Computed values

We ran SOGGA on a (010)-oriented surface of Co3Mo2Si4 in Imm2, No. 44 (film thickness 11.6 Å) (remark: doubtful: it includes the strain energy of another functional's geometry) and found that its surface energy is 2.70 J/m2.